Computed values

Compound	Space group	System	Method	Remark	Result	observed
FePdSb	P4/nmm	-	rVV10	without LO-TO splitting	maximum zone-center phonon frequency (no LO-TO splitting) 224 cm⁻¹	-
NbTa$_3$	Cmcm	-	PET-MAD-S 1.6 (machine-learned potential)	-	polycrystalline shear modulus in the Voigt-Reuss-Hill approximation 29.16 GPa; E$_{VRH}$ 81.27 GPa; Poisson's ratio (Hill) 0.394; polycrystalline P-wave velocity 3.385 km/s; transverse sound velocity v$_t$ of the polycrystalline aggregate 1.418 km/s; elastic Debye temperature θ$_D$ 181.5 K	Nb0.25Ta0.75 (alloy, Im-3m): Debye temperature = 260 K
Au$_5$Mo	P2/m	+0.8% (001) biaxial strain	HISS	-	calculated band-gap energy 0.00 eV	-
Fe5Co2Pd	I-4m2	-	MACE-MPA-0 (machine-learned potential)	-	lowest zone-center optical phonon frequency (negative if imaginary) 130.2 cm⁻¹	-
Ba$_2$CoO$_6$Os	I4/mmm	-	WC	not the ground state	magnetization M 0.39 μ_B/atom	-
fergusonite YNbO4	C2/c	-	r²SCAN	-	hole effective mass m$_h$* harmonically averaged over directions 1.823 m0; polycrystalline shear modulus in the Voigt-Reuss-Hill approximation 63.46 GPa; E$_{VRH}$ 166.9 GPa; Poisson's ratio (Hill) 0.315; polycrystalline P-wave velocity 6.524 km/s	-
CuAg2N	C2/m	-	PBEsol+DMFT	-	maximum dynamically screened moment of a d shell in the paramagnetic state 0.006 μ_B; largest instantaneous d-electron local moment 0.539 μ_B; m*/m$_{band}$ 1.013	-
Hf$_4$Ni$_3$Zn	P4/mmm	-	LDA	-	calculated band-gap energy 0.00 eV	-
V4W3	R-3m	-	r²SCAN	-	ρ 12.48 g/cc; mean nearest-neighbor separation 2.639 Å; a-axis lattice constant 4.335 Å; c lattice constant 18.53 Å; mean distance between the tungsten site and the 8 closest atoms 2.650 Å	-
InNi$_3$	Pm-3m	strained +4.5% in shear between [001] and [110]	r2SCAN+SOC	-	density of electronic states g(E) within roughly 0.2 eV on either side of the Fermi level 0.722 states/eV per atom; maximum site-projected spin moment 0.337 μ_B; magnitude of the largest atomic orbital magnetic moment 0.026 μ_B	-
Ba$_5$OSb$_2$Se	P4/mmm	-	HSE06	-	a-axis lattice constant 5.168 Å; c lattice constant 12.50 Å; ρ 5.100 g/cc; mean nearest-neighbor separation 3.121 Å	-
S$_7$Sn$_3$TeW	Pm	-	HSE06	-	density of electronic states g(E) within roughly 0.4 eV on either side of the Fermi level 0.135 states/eV per atom	-